the gas-phase ion-pair formation e⁻ + GeCl2(NMe2)2 → GeCl2(NMe2)⁻ + NMe2⁺ + e⁻ was studied in ωB97M-V//ωB97X-D3(BJ) (remark: not checked against measurements; a ground state's spin is unsure; the ion is taken intact, though it has a lower isomer), where its thermochemical onset at 0 K equals 8.72 eV.
Within B2GP-PLYP-D3(BJ)//ωB97X-D3(BJ), the gas-phase ion-pair formation e⁻ + SiF2I → SiFI⁺ + F⁻ + e⁻ (remark: not checked against measurements) is found to have a thermochemical onset at 0 K of 10.65 eV.
Within ωB97M-V//ωB97X-D3(BJ), the gas-phase reaction e + CFBrI → CFI + Br⁺ + 2e (remark: not checked against measurements) is found to have a thermochemical onset at 0 K of 13.68 eV.
Within PBE0-D3(BJ)//ωB97X-D3(BJ), the gas-phase dissociative ionization e⁻ + Hguan → (CH3)2CHNHC(N(CH3)2)NC(CH3)2⁺ + H + 2 e⁻ (parent molecule: N,N'-diisopropyl-N'',N''-dimethylguanidine) is found to have a thermochemical onset at 0 K of 7.82 eV.
neutral pyridine loss from gaseous SnCl2(py) upon electron attachment to give SnCl2⁻ (py: pyridine) was studied in r2SCAN-D4//ωB97X-D3(BJ) (remark: not checked against measurements), where its thermochemical onset at 0 K equals -0.62 eV.
the gas-phase dissociative ionization e⁻ + TiCpMe → TiCp⁺ + CH3 + 2 e⁻ was studied in r2SCAN-D4//ωB97X-D3(BJ) (remark: not checked against measurements), where its thermochemical onset at 0 K equals 8.34 eV.
Within CCSD(T)//ωB97X-D3(BJ), the gas-phase DEA channel TeO2(OH) + e⁻ → TeO2⁻ + OH (remark: not checked against measurements) is found to have a thermochemical onset at 0 K of -0.72 eV.
the gas-phase dissociative ionization e⁻ + HfCl4(NHMe2) → HfCl3(NHMe2) + Cl⁺ + 2 e⁻ was studied in B2GP-PLYP-D3(BJ)//ωB97X-D3(BJ) (remark: not checked against measurements), where its thermochemical onset at 0 K equals 18.07 eV.
Within PBE0-D3(BJ)//ωB97X-D3(BJ), the gas-phase dissociative electron attachment e⁻ + MoCp(OH)2 → Mo(OH)2 + Cp⁻ (remark: not checked against measurements; a ground state's spin is unsure) is found to have a thermochemical onset at 0 K of 1.64 eV.
Within PBE0-D3(BJ)//ωB97X-D3(BJ), the gas-phase ion-pair formation e⁻ + Hf(NMe2)2(OH)2 → Hf(NMe2)2(OH)⁺ + OH⁻ + e⁻ (remark: not checked against measurements) is found to have a thermochemical onset at 0 K of 9.52 eV.
the gas-phase electron-impact dissociative ionization Rh(O2CH)2 + e⁻ → O2CH⁺ (rearranged) + Rh(O2CH) + 2e⁻ was studied in r2SCAN-D4//ωB97X-D3(BJ) (remark: not checked against measurements), where its thermochemical onset at 0 K equals 11.76 eV.
the gas-phase dissociative electron attachment e⁻ + MoO(NMe2)2 → MoO(NMe2)⁻ + NMe2 was studied in B2GP-PLYP-D3(BJ)//ωB97X-D3(BJ) (remark: not checked against measurements; spin-contaminated), where its thermochemical onset at 0 K equals 2.78 eV.
the gas-phase dissociative ionization e⁻ + W(NH3) → W⁺ + NH3 + 2 e⁻ was studied in CCSD(T)//ωB97X-D3(BJ) (remark: not checked against measurements), where its thermochemical onset at 0 K equals 8.69 eV.
the gas-phase reaction e + MoO2Cl → MoO2 + Cl⁺ + 2e was studied in B2GP-PLYP-D3(BJ)//ωB97X-D3(BJ) (remark: not checked against measurements), where its thermochemical onset at 0 K equals 17.51 eV.
Within CCSD(T)//ωB97X-D3(BJ), the gas-phase dissociative ionization e⁻ + BH2(tBu) → BH2⁺ + tBu + 2 e⁻ (remark: not checked against measurements) is found to have a thermochemical onset at 0 K of 12.31 eV.
the gas-phase dissociative electron attachment e⁻ + TaCl4(OiPr) → TaCl3(OiPr) + Cl⁻ was studied in PBE0-D3(BJ)//ωB97X-D3(BJ) (remark: not checked against measurements), where its thermochemical onset at 0 K equals 0.40 eV.
the gas-phase reaction e + GeHF3 → GeHF2 + F⁺ + 2e was studied in ωB97M-V//ωB97X-D3(BJ) (remark: not checked against measurements), where its thermochemical onset at 0 K equals 22.84 eV.
the gas-phase reaction e + SnBrI2 → SnI2 + Br⁺ + 2e was studied in PBE0-D3(BJ)//ωB97X-D3(BJ) (remark: not checked against measurements), where its thermochemical onset at 0 K equals 13.45 eV.
Within PBE0-D3(BJ)//ωB97X-D3(BJ), the gas-phase electron-impact dissociative ionization e + NbOBr2 → NbOBr⁺ + Br + 2e (remark: not checked against measurements) is found to have a thermochemical onset at 0 K of 11.97 eV.
the gas-phase dissociative electron attachment e⁻ + SeH(OtBu) → SeH⁻ + OtBu was studied in B2GP-PLYP-D3(BJ)//ωB97X-D3(BJ) (remark: not checked against measurements), where its thermochemical onset at 0 K equals 0.16 eV.
the gas-phase reaction e + MoO → Mo⁺ + O + 2e was studied in ωB97M-V//ωB97X-D3(BJ) (remark: not checked against measurements), where its thermochemical onset at 0 K equals 12.08 eV.
the gas-phase ion-pair formation e⁻ + CoF(CO)2 → CoF(CO)⁻ + CO⁺ + e⁻ was studied in CCSD(T)//ωB97X-D3(BJ) (remark: not checked against measurements), where its thermochemical onset at 0 K equals 13.12 eV.
the gas-phase dissociative electron attachment e⁻ + tBu-amd → CH3CNC(CH3)3⁻ + NtBu (parent molecule: the neutral radical of the N,N'-di-tert-butylacetamidinato ligand) was studied in PBE0-D3(BJ)//ωB97X-D3(BJ) (remark: not checked against measurements), where its thermochemical onset at 0 K equals 2.64 eV.
the gas-phase dissociative electron attachment e⁻ + Hf(NMe2)(OMe) → Hf(NMe2) + OCH3⁻ was studied in PBE0-D3(BJ)//ωB97X-D3(BJ) (remark: not checked against measurements), where its thermochemical onset at 0 K equals 3.58 eV.